We ran DFT (r2SCAN) on Ag₂HfGeO₅ (P2₁2₁2₁) and found that its atomic volume is 13 Å3/atom.

When Ti₅Fe₃Rh₅Sn₅ (I4̄m2) is calculated with DFT (LDA), the magnetic moment per atom is 0.0 μB per atom.

We ran DFT (r2SCAN) on BaAlO₂(O₂) (P1) (remark: the magnetic order is undecided) and found that its largest local moment is 0.37 Bohr magnetons and its μ_0M_s is 0.06 T.

We ran r2SCAN+U on Ni₂Hf₂Ti₃O₁₂ (Pc) and found that its formation energy per atom is -3.0 eV/atom.

When Ru2IrO5 (Pmn21) is calculated with DFT (r2SCAN), the atomic volume is 11 Å3/atom.

When Ga₂B₃ (P1) is calculated with DFT (r2SCAN), the formation energy per atom is 0.1 eV/atom.

When Ba₃Nb₂Mo₂O₁₂ (R3̄m) (double counting: following, bands: r2scan, kelvin: 600) is calculated with r2SCAN+DMFT at 600 K, the spectral weight on magnetic ions normalised to the total at the poorer edge of the DMFT energy gap, assigned 0 if there is no gap or a broad band sets it is 0.00 %.

When YScPa₂O₈ (P4/mmm) is calculated with DFT (r2SCAN), the mass per unit volume is 8.10 g/cm3, the signed distance to the hull of all other phases (positive above) is 19 meV/atom and the energy of cohesion is 7.58 eV/atom.

When ScMoN2 (C2/m) is calculated with DFT (r2SCAN), the mass per unit volume is 6.59 g/cm3, the signed distance to the hull of all other phases (positive above) is 77 meV/atom and the energy of cohesion is 6.10 eV/atom.

When Cu₂NiCl₆ (C2/m) is calculated with r2SCAN+U, the calculated VBM–CBM gap is 0.8 eV.

We ran DFT (r2SCAN) on Sc3Co4Pd2In2Sn (Immm) and found that its modulus of rigidity is 65 GPa and its elastic modulus is 166 GPa.

We ran r2SCAN+U on CeCoInCl₆ (Pc) and found that its formation energy per atom is -1.7 eV/atom.

We ran DFT (r2SCAN) on rock salt barium sulfide (Fm3̄m) and found that its modulus of rigidity is 26 GPa and its elastic modulus is 65 GPa.

When LaCoC (P4₂/mmc) is calculated with DFT-PBEsol, the bulk modulus is 132 GPa.

When NiZrWN₄ (P4₁22) (ISPIN = 1) is calculated with DFT (r2SCAN), the atomic volume is 11 Å3/atom.

We ran PBEsol+DMFT at 600 K with a fixed double counting, paramagnetic on CaCo₂P₂ (P4/nmm) and found that its DMFT gap in the paramagnetic phase is 0.0 eV, its m*/m_DFT from DMFT is 1.41, its γ per formula unit (DMFT) is 14.5 mJ/(mol K²), its maximum root-mean-square z component of the instantaneous local moment in DMFT is 1.42 Bohr magnetons and its max. long-lived local moment m_z (DMFT, PM phase) is 0.31 Bohr magnetons.

We ran DFT (r2SCAN) on the (110) facet of La₂RuN₃ (Immm) and found that its vacuum work function is 3.3 eV.

When Pd₉Pt₆Cu₁₇ (Fm3̄m) is calculated with DFT (r2SCAN), the modulus of rigidity is 51.4 GPa and the elastic modulus is 141 GPa.

When FePdSnGeS₄ (P2₁) is calculated with r2SCAN+rVV10, the mass per unit volume is 5.68 g/cm3, the signed distance to the hull of all other phases (positive above) is 58 meV/atom and the energy of cohesion is 4.13 eV/atom.

When Cu₂NiO₃ (C2/m) is calculated with r2SCAN+U, the largest local moment is 1.64 Bohr magnetons, the μ_0M_s is 0.00 T and the lowest energy among non-FM spin configurations, referenced to FM is -106 meV per magnetic atom.

We ran DFT (r2SCAN) on PtAlNbO6 (P312) and found that its calculated VBM–CBM gap is 2.2 eV.

We ran hybrid DFT (HSE06) on CuHgO₂ (I4₁/a) and found that its calculated direct gap E_g^dir is 2.06 eV.

We ran r2SCAN+rVV10 on Ag₂TeO₂ (P321) and found that its formation energy per atom is -0.5 eV/atom.

We ran DFT (r2SCAN) on CrVOI2 (P42/mmc) and found that its atomic volume is 25 Å3/atom.